| compound | space group | system | theory | remark | result |
|---|---|---|---|---|---|
| α-Al2O3 | R-3c | La on Al's site next to Zr on Al's site, charge 0, spin 1/2, about C3 symmetry | PBEsol on HSE06 geometries | - | spin population summed over all Al atoms 0.03 electrons; spin population summed over all La atoms 0.13 electrons; spin population summed over all O atoms 0.29 electrons; spin population summed over all Zr atoms 0.55 electrons |
| reaction 19/2 TiSi(s) + TiCpCl3(g) → 19/4 TiSi2(s) + 5 TiC(s) + 3/4 TiCl4(g) + 5/2 H2(g) | - | - | RPBE//rev-vdW-DF2 | this method missed its lab check, putting depositions too far uphill | ΔE_elec of reaction -0.49 eV; ΔrG at 200 °C, pi = 1 bar for every gas -2.38 eV; ΔrG at 300 °C, pi = 1 bar for every gas -2.64 eV; ΔrG at 400 °C, pi = 1 bar for every gas -2.89 eV |
| hexagonal gallium mononitride | - | beryllium–hydrogen defect pair (Be_Ga–H_i), charge 0, atom: Be with 3 N at 1.70 Å, part of the defect | r2SCAN ΔSCF | such values missed their lab check, which had only other elements; functionals differ on Be's initial-state shifts | initial-state component of the Be 1s XPS chemical shift, referenced to beryllium substituting for gallium in the -1 charge state 0.58 eV; Be 1s XPS shift due to final-state effects (referenced to beryllium substituting for gallium in the -1 charge state) 0.20 eV |
| reactant adduct in the vapor-phase ligand-exchange step ScBr3 + SiH2I2 → ScBr2I + SiH2BrI | - | singlet spin state | ωB97X-D3(BJ) | - | scandium–bromine distance for the bond that the reaction cleaves 2.44 angstrom; Mayer bond order (MBO) of the Sc–Br bond cleaved during the reaction 1.00; silicon–iodine distance for the bond that the reaction cleaves 2.47 angstrom; Mayer bond order (MBO) of the Si–I bond cleaved during the reaction 0.96; r_Sc–I (bond formed during the reaction) 2.85 angstrom; bond order (Mayer) of the Sc–I bond formed on going from reactants to products 0.52 |
| Cl diffusion along the coincidence interface of Cu(111) with Si-terminated 3C-SiC(111) | - | matched at 13:9 surface cells, rotated by 13.9°, SiC strained by -1.4% and -1.4% | RPBE | the same calculation in r2SCAN missed its lab check; an idealized interface | energy of Cl in the substitutional position above its ground-state configuration there 0.00 eV; energy difference between the substitutional Cl–vacancy pair on Cu sites and the most stable state of Cl there 0.11 eV; energy of interstitial or interstitialcy Cl above the most favourable Cl configuration there 1.85 eV |
| perovskite SrHfO3 with 1 Na for Sr and 1 F for O in 8 formula units | - | lowest arrangement found, stress-free, space group Pm, pseudocubic axes a ≤ b ≤ c | LDA | the same calculation in r2SCAN+rVV10 missed its lab check | soft-mode frequency along the a axis 189 1/cm; soft-mode frequency along the b axis 134 1/cm; soft phonon frequency for polarization along c 229 1/cm; soft-mode share of the a-axis lattice permittivity 0.15; relative weight of the soft mode in the phonon part of the permittivity (E ∥ b) 0.19; soft-mode fraction of the ionic dielectric constant along c 0.13 |
| aluminium antimonide | F-43m | Al PKA, struck atom coordinated to 4 Sb, 144 atoms per cell, 0 K, momentum transfer along [1 1 0.17], 28° off the direction to a bonded atom, Al lying 4.3 Å downrange at a lateral offset of 0.5 Å | r2SCAN molecular dynamics | - | largest single-atom E_kin excluding the struck atom, following a recoil of 17.2 eV 3.1 eV |
| Rh(CH2CHCH2)(CO)2* → Rh(CH2CHCH)(CO)2* + H* on Rh(111) precovered with 2.0 CH2CHCH2/nm² | - | surface cell area 1.01 nm² | harmonic transition-state theory on rev-vdW-DF2 | this method missed its lab check on clean surfaces' barriers; may be too fast, as any rise to the separated fragments isn't counted | log₁₀ of the forward rate constant kf (s⁻¹) at 200 °C 6.5; log₁₀ of the forward rate constant kf (s⁻¹) at 300 °C 7.7; log₁₀ of the forward rate constant kf (s⁻¹) at 400 °C 8.4; log10 of the reactive sticking coefficient at 300 °C, neglecting site blocking by the layer 0.0 |
| an NbOI2-type monolayer of NbOI2 | - | at -1% biaxial strain, relaxed from a polar start | r2SCAN+rVV10 | not checked against measurements | zone-center VBM energy with the top-side vacuum level set to zero -5.539 eV; Γ-valley conduction band edge Ec relative to the vacuum level on the upper side -4.491 eV |
| aniline adsorbed on hydroxylated monoclinic ZrO2(-111), with 2.3 terminal OH, 2.3 bridging OH and 2.3 H2O per nm² | - | coverage 0.75 per nm², intact | r2SCAN+rVV10 | not checked against measurements | electronic adsorption energy ΔE_ads, exothermic negative -1.34 eV |
| anatase (titanium(IV) oxide) | - | nickel at the titanium position (Ni_Ti), charge -2, spin 1, about D2d symmetry, nucleus: Ti with 6 O at 1.86 to 2.03 Å, 2.99 Å from the atom with the most spin, mean of 4 alike | DD-PBE0 on HSE06 geometries | - | spin density integrated over the atom's Voronoi cell 0.002 electrons |
| the reaction CH3CH2CH2CH2* → CH3CH2CH2CH* + H* on Al/Ru-terminated RuAl(110) | - | - | harmonic transition-state theory on optB88-vdW//rev-vdW-DF2 | the same calculation in rev-vdW-DF2 missed its lab check on barriers | log₁₀ of the forward rate constant kf (s⁻¹) at 200 °C 11.3; log₁₀ of the forward rate constant kf (s⁻¹) at 300 °C 11.6; log₁₀ of the forward rate constant kf (s⁻¹) at 400 °C 11.8; base-10 logarithm of the per-site reverse rate constant in s⁻¹ at 300 °C and unit coverages 8.6 |
| an extra Si atom in amorphous Hf41Si11N48 | - | relaxed from the largest voids, mean over sites | r²SCAN | a learned potential made the glass | Bader effective charge of Si at its stable site, positive for electron loss 0.19 e; Bader volume of Si at rest 18.1 Å3; m_Si at the local minimum 0 Bohr magnetons; d_min(Si–X) at rest, X = any neighbouring atom 1.84 angstrom |
| gas-phase abstraction Ti(CH3CH(CH3)O)4 + H → Ti(CH3CH(CH3)O)3(CH3C(CH3)O) + H2 | - | - | r2SCAN-D4//ωB97X-D3(BJ) | the same calculation in ωB97M-V missed its lab check on transition metals' reaction enthalpies | reaction enthalpy ΔHr (298 K) -78.2 kJ/mol |
| monoclinic hafnium(IV) oxide | P2_1/c | nickel interstitial defect (Ni_i), total spin moment of 0 μB in the 0 charge state and 1 μB in the -1 charge state | HSE06 | one charge is never the lowest (negative U) | (0/1-) CTL above the VBM 5.42 eV; (0/1-) CTL below the CBM 0.30 eV |
| aqueous conversion of [Zr(H3SiO4)2(H2O)6]²⁺ (dodecahedral, singlet, ligand bound by 2 O, protonated at O ×6) to [Zr(H3SiO4)2(H2O)4]²⁺ (octahedral, singlet, ligand bound by 2 O, protonated at O ×6) | - | balanced by liquid water; ligand, in any protonation state: silicate | r2SCAN-D4/SMD//B3LYP-D4 with no outer waters | not checked against measurements | standard free energy change ΔG° at 25 °C 1.0 kJ/mol |